Calculated properties

| Compound | Space group | System | Method | γ_surf [J/m^2] |
|---|---|---|---|---|
| GaAlAsSb (100) surface | Pmm2 | 18.8 Å film | DFT-HSE06 | 0.63 |
| Fe₅Rh intermetallic | C2/m | (100) surface plane, 12.9 Å film | DFT-PBEsol | 2.84 |
| TaNbMo2 | Cmm2 | (010) surface, 9.2 Å film | MACE-MPA-0 (machine-learned potential) | 2.55 |
| Ca2Ti3O8 | C2/m | (110) surface, 15.7 Å film | SevenNet-l3i5+D3(BJ) (machine-learned potential) | 1.11 |